DFT results

formula; symmetry; system; functional; remark; result
protonolysis reaction RuF5(g) + HCOOH(g) → Ru(HCOO)F4(g) + HF(g); -; -; transition-state theory with Eckart tunneling on ωB97M-V//ωB97X-D3(BJ); "this method missed its lab check on rates; overstated, as the saddle lies below the reactants"; "log₁₀ reaction probability per collision (100 °C, high-pressure limit) 0.0; log₁₀ reaction probability per collision (200 °C, high-pressure limit) -0.1; log₁₀ reaction probability per collision (300 °C, high-pressure limit) -0.6; log₁₀ reaction probability per collision (400 °C, high-pressure limit) -1.2"
HfZrO4; Pc; Zn on Hf's site, polar orthorhombic phase, Hf and Zr in alternate (001) planes, charge -1, spin 1/2, about C1 symmetry, nucleus: O with 2 Hf at 2.02 to 2.22 Å and 1 Zr at 2.17 Å, 2.59 Å from the atom with the most spin; DD-PBE0 on HSE06 geometries; this charge is never the stable one; "¹⁷O A_iso -13.5 MHz; ¹⁷O anisotropic HFCC A_aniso (A∥ = A_iso + 2A_aniso) -13.9 MHz; quadrupolar coupling constant χ of oxygen-17 1.83 MHz; site spin magnetisation (Voronoi-cell integration) 0.080 electrons"
HI_ads + O_ads -> OH_ads + I_ads on Mo5Si3(110) (Si-terminated); -; -; RPBE//rev-vdW-DF2; -; activation energy relative to the separately adsorbed reactants 0.29 eV
Bi/F co-substituted rutile TiO2 (1 Ti-site Bi and 1 O-site F per 16 f.u.); -; energetically lowest arrangement found, zero-stress geometry, Fmm2, a_rutile ≤ b_rutile (ideal rutile cell); r2SCAN+rVV10; "not checked against measurements; the rutile cell can't hold a distortion that may lower it; functionals disagree on whether it's polar; the cell is polar, so this may be a frozen ferroelectric's response; undoped rutile TiO2 comes out much too soft; includes local shifts around the defects"; ionic contribution to the polarization based on formal charges 10.0 μC cm⁻²